First-principles data

We ran HISS on Pt2CdGa2 [P-3m1] and found that its minimum optical phonon frequency ω_min at the Γ point (imaginary modes negative) is 89.07 cm-1. When NaLi3TiS4 [P-43m] is calculated with r2SCAN, the minimum optical phonon frequency ω_min at the Γ point (imaginary modes negative) is 109.8 cm-1, the average electronic part of the relative permittivity is 3.399, the zero-frequency electronic refractive index (directional average) is 1.843 and the refractive index difference ne − no is 0.000. When Ta2Se [P4/nmm] (uniaxial [110] strain of -0.8%) is calculated with rVV10, the minimum optical phonon frequency ω_min at the Γ point (imaginary modes negative) is 42.08 cm-1. When SnS2 [R-3m] (-1.6% biaxial strain in the (0001) plane) is calculated with HSE06+D3(BJ), the minimum optical phonon frequency ω_min at the Γ point (imaginary modes negative) is 27.24 cm-1. When VIr [Pmma] is calculated with PET-OMAD-S (machine-learned potential), the minimum optical phonon frequency ω_min at the Γ point (imaginary modes negative) is 81.21 cm-1. When KLaSrF6 [P3] is calculated with PET-MAD-S 1.6 (machine-learned potential) (remark: doubtful), the minimum optical phonon frequency ω_min at the Γ point (imaginary modes negative) is 43.19 cm-1. When In2GaAl2Sb5 [R3m] is calculated with GAM, the minimum optical phonon frequency ω_min at the Γ point (imaginary modes negative) is 26.80 cm-1. We ran CHGNet 0.3.0 (machine-learned potential) on TiMoGe2Si2 [Amm2] (uniaxial [001] strain of +1%) and found that its minimum optical phonon frequency ω_min at the Γ point (imaginary modes negative) is -42.68 cm-1. When BaMgPF [P4/nmm] is calculated with r2SCAN, the minimum optical phonon frequency ω_min at the Γ point (imaginary modes negative) is 77.33 cm-1, the mean phonon thermal conductivity κph at a temperature of 300 K is 6.032 W/(m·K), the lattice thermal conductivity κ⊥ (normal to c) at 300 K is 7.389 W/(m·K), the κL,c(300 K) is 3.317 W/(m·K) and the lattice thermal conductivity (κxx + κyy + κzz)/3 at 300 K with one isotope per element is 6.119 W/(m·K). We ran PBEsol on chalcopyrite CuAlS2 [I-42d] and found that its minimum optical phonon frequency ω_min at the Γ point (imaginary modes negative) is 80.85 cm-1, its average electronic part of the relative permittivity is 6.909, its zero-frequency electronic refractive index (directional average) is 2.628 and its refractive index difference ne − no is -0.015. In the lab, it shows a refractive index of 2.4 (chalcopyrite). When Mg2Zn3STe4 [R3m] (+1% equibiaxial strain in (11-20)) is calculated with r2SCAN, the minimum optical phonon frequency ω_min at the Γ point (imaginary modes negative) is 30.56 cm-1, the average electronic part of the relative permittivity is 6.365 and the zero-frequency electronic refractive index (directional average) is 2.523. When Mn2FeAl3 [P4/mmm] is calculated with MACE-MPA-0 (machine-learned potential), the minimum optical phonon frequency ω_min at the Γ point (imaginary modes negative) is 140.7 cm-1. When Y2CuGa [P4/mmm] is calculated with MACE-MPA-0 (machine-learned potential), the minimum optical phonon frequency ω_min at the Γ point (imaginary modes negative) is 96.52 cm-1. When BaSrAuSb [F-43m] is calculated with HSE06, the minimum optical phonon frequency ω_min at the Γ point (imaginary modes negative) is 42.92 cm-1. We ran r²SCAN+D4 on BaSrCa2O2Te2 [P3m1] (+1.2% equibiaxial strain in (0001)) and found that its minimum optical phonon frequency ω_min at the Γ point (imaginary modes negative) is 48.83 cm-1, its average electronic part of the relative permittivity is 4.246, its zero-frequency electronic refractive index (directional average) is 2.061 and its refractive index difference ne − no is -0.022. When ordered Cd0.8Hg0.2S [R3m] is calculated with PET-OMat-S (machine-learned potential), the minimum optical phonon frequency ω_min at the Γ point (imaginary modes negative) is 24.27 cm-1, the mean phonon thermal conductivity κph at a temperature of 300 K is 3.349 W/(m·K), the lattice thermal conductivity κ⊥ (normal to c) at 300 K is 4.067 W/(m·K), the κL,c(300 K) is 1.914 W/(m·K) and the lattice thermal conductivity (κxx + κyy + κzz)/3 at 300 K with one isotope per element is 3.445 W/(m·K). We ran HSE06 on MnAu2 [I4/mmm] and found that its minimum optical phonon frequency ω_min at the Γ point (imaginary modes negative) is 97.77 cm-1. When Ga2Al4N5P [P3m1] is calculated with PBEsol, the minimum optical phonon frequency ω_min at the Γ point (imaginary modes negative) is 68.62 cm-1. When Ir2Ni [P-3m1] is calculated with HSE06, the minimum optical phonon frequency ω_min at the Γ point (imaginary modes negative) is 95.41 cm-1. We ran MACE-MPA-0 (machine-learned potential) on RhSn2 [I4/mcm] (+3% equibiaxial strain in (110)) and found that its minimum optical phonon frequency ω_min at the Γ point (imaginary modes negative) is 73.26 cm-1. We ran LDA on MgTiAuZn [F-43m] and found that its minimum optical phonon frequency ω_min at the Γ point (imaginary modes negative) is 125.9 cm-1. When ordered In0.8Al0.2As [Imm2] is calculated with PET-MAD-S 1.6 (machine-learned potential), the minimum optical phonon frequency ω_min at the Γ point (imaginary modes negative) is 46.28 cm-1, the mean phonon thermal conductivity κph at a temperature of 300 K is 13.77 W/(m·K) and the lattice thermal conductivity (κxx + κyy + κzz)/3 at 300 K with one isotope per element is 13.79 W/(m·K). We ran r2SCAN on CaMn2Sb2 [P21/m] (on the lattice of CaMn2Bi2) (remark: doubtful) and found that its minimum optical phonon frequency ω_min at the Γ point (imaginary modes negative) is 54.14 cm-1. We ran MACE-MPA-0 (machine-learned potential) on Al4NP2Sb [P-4m2] (-0.8% equibiaxial strain in (110)) and found that its minimum optical phonon frequency ω_min at the Γ point (imaginary modes negative) is 68.03 cm-1.